Computed values

Compound  Symmetry  Functional  ΘD (elastic) [K]
Cu₂HgSiS₄  I4̄2m, no. 121  DFT (PBEsol)  299.0